First-principles data

When eta2-AlCu (+1.5% axial strain in the [001] direction) is calculated with r2SCAN, the density of states within about 0.2 eV of the Fermi energy is 0.196 states/eV per atom, the elastic strain energy is 1.513 meV/atom and the stress along the uniaxial loading direction (positive for tension) is 2.511 GPa.